DFT (r2SCAN) run on NaPdPb [Fmmm] finished: density of states at the Fermi energy = 0.40 per eV per atom
DFT (r2SCAN) run on Tl₂MnTi₂S₆ [C2/m] finished: electron DOS effective mass = 2.1 mₑ, effective density of states in the conduction band at 300 K = 7.7e+19 cm^-3, CB1–CB2 separation within the CBM spin channel = 0.02 eV, energy offset to the CBM of the other spin channel = 0.01 eV, effective mass (holes) = 0.73 mₑ, hole DOS mass m_dh = 1.1 mₑ
DFT (r2SCAN) run on Y₈PtGa₂ [C2/m] finished: C11 = 80.9 GPa, C12 = 37.8 GPa, C13 = 42.8 GPa, C22 = 91.2 GPa, C23 = 49.6 GPa, C33 = 83.3 GPa
DFT (r2SCAN) run on Sc2Co2Sn2C [C2/m] finished: nearest-neighbour bond length d(Co–C) = 1.78 Å, nearest-neighbour bond length d(Sc–C) = 2.36 Å, nearest-neighbour bond length d(Co–Sn) = 2.55 Å
DFT (r2SCAN) run on LaMg₂AuSn [I4mm] finished: E_f = -0.69 eV atom⁻¹
DFT (r2SCAN) run on RhO(PO₄) [C2/c] finished: magnetization = 0.18 T, spin polarisation at the Fermi level = -59 %
DFT (r2SCAN) run on ScZrCo₁₀ [Pmmm] finished: orbital-resolved DOS at E_F for Sc 3d (eV⁻¹ per Sc atom) = 0.52, orbital-resolved DOS at E_F for Zr 4d (eV⁻¹ per Zr atom) = 0.78, orbital-resolved DOS at E_F for Co 3d (eV⁻¹ per Co atom) = 0.76
r2SCAN shifted to the HSE06 gap run on CuU₃O₁₀ [P1̄] finished: refractive index at 589 nm for light polarized at 36° to b = 2.12, refractive index at 589 nm for light polarized at 54° to b = 2.15, refractive index at 26° from [001] at a wavelength of 589 nm = 2.28
r2SCAN shifted to the HSE06 gap run on CaCu₂F₈ [I422] finished: index of refraction at 589 nm for light polarized perpendicular to the c-axis = 1.62, refractive index n in the crystallographic c direction at λ = 589 nm = 1.77
DFT (r2SCAN) run on ScHf2NiIr2Al3 [Amm2] finished: C44 = 70.3 GPa, C55 = 112 GPa, C66 = 102 GPa
r2SCAN+U run on SrCaFeO₄ [I4mm] finished: magnetization = 0.53 T, spin polarisation at the Fermi level = 100 %
hybrid DFT (HSE06) run on Rb₂Ni(CO₃)₂ [R3̄m] finished: calculated minimum vertical gap between the valence and conduction bands = 4.77 eV
DFT (r2SCAN) run on NbTcSi [P-62m] finished: per-atom electron population of the occupied Nb(4d) states = 4.3, E_F-referenced center of mass of the occupied Nb 4d partial DOS = -3.28 eV, per-atom electron population of the occupied Tc(4d) states = 6.2, E_F-referenced center of mass of the occupied Tc 4d partial DOS = -3.14 eV, per-atom electron population of the occupied Si(3p) states = 2.8, E_F-referenced center of mass of the occupied Si 3p partial DOS = -4.44 eV
DFT (r2SCAN) run on Ba₆Cu₂Sn₇ [C2/m] finished: Drude plasma frequency = 2.44 eV, square root of the mean-square Fermi velocity = 3.44 ×10⁵ m/s, ρ_0 × λ = 35.6 ×10⁻¹⁶ Ω m², minimum plasma frequency = 1.01 eV, maximum plasma frequency = 2.93 eV, product of resistivity and electron mean free path along the most favourable axis = 23.8 ×10⁻¹⁶ Ω m²
r2SCAN+rVV10 run on KGd₂AgSe₄ [Cmcm] finished: cell volume per atom = 26.8 Å3/atom
r2SCAN+U run on gadolinium chromate(V) (GdCrO₄) [I4₁22] finished: electron effective mass in the ab plane = 5.8 mₑ, m_e* along c = 2.3 mₑ
DFT (r2SCAN) run on cubic gadolinium aluminate finished: E_f = -3.51 eV atom⁻¹ [expt.: GdAlO3 (perovskite, Pnma): formation enthalpy -1785 kJ/mol (298 K)]
r2SCAN shifted to the HSE06 gap run on NaTl₂AlF₆ [R3̄m] finished: index of refraction at 589 nm for light polarized perpendicular to the c-axis = 1.72, refractive index n in the crystallographic c direction at λ = 589 nm = 1.70
r2SCAN+rVV10 shifted to the HSE06 gap run on Na3Sr3Bi2P [P-62m] finished: calculated optical absorption onset relative to E_g = 0.33 eV, photon energy hν at the 10 per micron onset of direct absorption = 2.03 eV, 589 nm absorption coefficient due to k-conserving transitions = 10 per μm, limiting efficiency of a 0.5-micrometre-thick solar cell based on the direct absorption spectrum = 26.6 %
DFT (r2SCAN) run on Pa2NpO7 [R-3m] finished: average Bader volume of Pa = 15.2 Å^3, average Bader volume of Np = 15.5 Å^3, average Bader volume of O = 12.8 Å^3
DFT (r2SCAN) run on Ba₃Zn₄Al₄ [I4̄3m] finished: average Bader volume of Ba = 29.0 Å^3, average Bader volume of Zn = 28.4 Å^3, average Bader volume of Al = 19.2 Å^3
DFT (r2SCAN) run on Nb₄AuC₂As [P6̄m2] finished: ε″ (interband, 3 eV) = 17, ε″ (interband, 5 eV) = 9.2
DFT (r2SCAN) run on Rh₄CuAl₃ [Pmmm] finished: C11 = 336 GPa, C12 = 154 GPa, C13 = 154 GPa, C22 = 367 GPa, C23 = 119 GPa, C33 = 368 GPa
DFT (r2SCAN) run on Ag₂HgGeS₄ [Pc] finished: C46 = -0.4 GPa
DFT (r2SCAN) run on La2NiIr [P21/m] finished: unscreened Drude plasma frequency ħω_p = 4.17 eV, lowest of the three principal unscreened plasma energies = 3.40 eV, lowest volume plasmon energy E_p = 11.41 eV, negative of the ratio of the real to the imaginary part of the permittivity at 633 nm = 0.04, solar absorptance α_s (opaque) = 42 %, visible light transmission (VLT) through a 10 nm film = 19 %
DFT (r2SCAN) run on K₃PbCu₂F₉ [P3̄m1] finished: cell volume per atom = 15.4 Å3/atom
r2SCAN+rVV10 run on TlAuCl₅ [P1̄] finished: E_f = -0.70 eV atom⁻¹
DFT (r2SCAN) run on Ag₃CuSe₃ [C2/m] finished: E_f = -0.07 eV atom⁻¹
r2SCAN shifted to the HSE06 gap + spin-orbit coupling run on Na₂LaBiO₄ [P2/m] finished: refractive index n at 589 nm for polarisation normal to (100) = 2.13, refractive index along the b axis at 589 nm = 2.32, refractive index n in the crystallographic c direction at λ = 589 nm = 2.33
DFT (r2SCAN) run on manganese gallium nitride (Mn₃GaN) [Pm3̄m] finished: ratio of absorption cross-section to particle volume for a small sphere suspended in water at wavelengths of 400 to 700 nm = 16 μm²/μm³, ratio of absorption cross-section to particle volume for a small sphere suspended in water at wavelengths of 700 to 1350 nm = 7.8 μm²/μm³
DFT (r2SCAN) run on Ca₂LaAl [P4mm] finished: average Bader volume of Ca = 24.5 Å^3, average Bader volume of La = 44.8 Å^3, average Bader volume of Al = 44.7 Å^3
DFT (r2SCAN) run on CsMgPO₄·6H₂O [F4̄3m] finished: r2SCAN E_g w/o SOC = 5.33 eV